| formula | system | functional | remark | result |
|---|---|---|---|---|
| disordered RuO2 layer on Ru(0001), with 3.8 OH per nm² (a model of ruthenium's native oxide) | reaction O-H* + RuO4 → O-RuO3(OH)*, 1.57 nm² cell | r2SCAN+rVV10 | one patch of a glass that a learned potential made | H-O distance at the transition state (a bond that the reaction forms) 1.21 Å; Ru-O distance at the transition state (a bond that the reaction forms) 1.92 Å; O-H distance at the transition state (a bond that the reaction breaks) 1.24 Å; lower bound on the transition state's imaginary frequency 1363 cm-1; zero-point correction to the transition-state energy (relative to the separated reactants) -0.09 eV |
| Si(100)-(2×1), with one Cl on each dimer atom | etch step (*Si)2(*SiCl)Si• + SF6(g) → (*Si)2(*SiCl)SiF + SF5(g) (the dangling bond taking F from SF6), 1.18 nm² cell | HSE06-D3(BJ)//r2SCAN+rVV10 | not checked against measurements | adsorption energy before reaction (negative if bound) -0.23 eV; reaction energy (from the separated reactants to the separated products) -1.29 eV; reaction energy (from the separated reactants to the adsorbed products, before desorption) -1.55 eV; desorption energy of the gaseous product 0.26 eV |
| β phase of the clean GaAs(001)-c(4×4) surface | reaction P2(g) → P2* (adsorption of a growth species), lateral cell area of 1.28 nm² | ωB97M-V//r2SCAN+rVV10 | not checked against measurements; a bond of the slab itself opens; includes a rearrangement of the surface | adsorption energy (negative if bound) -0.27 eV |
| amorphous SiO₂ surface with an OH density of 4.1 nm⁻² | reaction O-H* + SiMe3(NMe2) → O-SiMe3* + HNMe2 (SiMe3(NMe2) = (dimethylamino)trimethylsilane), slab cell with a surface area of 1.45 nm² | HSE06-D3(BJ)//r2SCAN+rVV10 | r2SCAN+rVV10 missed its lab check on barriers; one patch of a glass that a learned potential made; the saddle may be that of another motion; the slab has a lower form | activation barrier (from the adsorbed state) 0.64 eV; transition-state energy (relative to the separated reactants) -0.54 eV |